Computed values

Crystal & System & Method & Remark & Shortest interfacial Mo–B bond, adsorbate Mo to surface B [Å] & Shortest Mo(adsorbate)–Mo(surface) bond length [Å] & Shortest interfacial Cl–Mo bond, adsorbate Cl to surface Mo [Å] & Shortest interfacial O–B bond, adsorbate O to surface B [Å] & Shortest interfacial O–Mo bond, adsorbate O to surface Mo [Å] & Longest Mo-Cl bond length in the adsorbate [Å] \\
\hline
MoO$_2$Cl$_2$ on B/Mo(321) at an B precoverage of 16.2 atoms/nm² & 1.11 nm² cell & rev-vdW-DF2 & it may split as it lands; the search may have missed a lower arrangement of the layer & 2.25 & 2.81 & 2.38 & 1.38 & 2.08 & 2.50 \\